First-principles data

Calculations on an isolated sheet of claudetite (As2O3) (P21/c) (2-layer) with HSE06@PBE yield an electron affinity of 1.7 eV.
With HSE06@PBE, we obtain for the tetragonal SrAgSF(100) surface (P4/nmm) (6.1 Å thin film) an electron affinity of 2.8 eV.
With r²SCAN, we obtain for the (111) surface plane of cuprite (Cu2O) (12.2 Å thin film) an electron affinity of 4.1 eV. Experiment gives Cu2O (cuprite, Pn-3m) an electron affinity of 3.3 eV (approximate).
With PBE+D3(BJ), we obtain for a sheet of MoSeTe (C2/m) (2 layers) an electron affinity of 3.9 eV.
With PBE, we obtain for the monoclinic Ga3AlAs2Bi2(010) surface (Cm) (4.3 Å thin film) an electron affinity of 3.7 eV.
With PBE+D3(BJ), we obtain for a sheet of ScSbSe2Te (R3m) (1 layer) (remark: doubtful) an electron affinity of 4.0 eV.
Calculations on an isolated sheet of monoclinic W2MoS3Se3 (Cm) (2-layer) with rev-vdW-DF2 (remark: doubtful) yield an electron affinity of 4.4 eV.
With r²SCAN+D4, we obtain for an isolated sheet of rhombohedral BiSbSe3 (R3m) (2-layer) (remark: doubtful) an electron affinity of 4.9 eV.
With TPSS, we obtain for the monoclinic BiSbSeTe2(010) surface (Cm) (6.4 Å thin film) an electron affinity of 4.6 eV.
With PBE, we obtain for the (001) surface plane of tetragonal Na4IrO4 (sodium iridium oxide) (I4/m) (7.1 Å thin film) an electron affinity of 3.4 eV.
With r²SCAN+D3(BJ), we obtain for an isolated sheet of alpha-MgCl2 (3-layer) an electron affinity of 1.7 eV.
With WC, we obtain for a sheet of WTe2 (under -0.75% of biaxial strain in its plane) an electron affinity of 3.4 eV.